Ta2O5 (space group Cmmm), (010) surface, 13.0 Å film
functional: DFT-LDA
electron affinity: 5.1 eV
experiment: Ta2O5 (phase not stated): electron affinity = 3.3 eV

CdZnO2 (space group P3m1)
functional: DFT (PBE)
volume: 14 Å³ per atom

Cd2MgSe3 (space group I-4m2)
functional: DFT (PBEsol)
calculated smallest direct gap: 1.076 eV

ScGeBiTe4 (space group R3m), 2D sheet, 1 layer
functional: hybrid DFT (HSE06)
calculated smallest direct gap: 1.272 eV